| formula | method | calculated band gap Eg [eV] | measured |
|---|---|---|---|
| α-gallia | r2SCAN meta-GGA | 3.46 | band gap 5.1 eV (α, corundum) |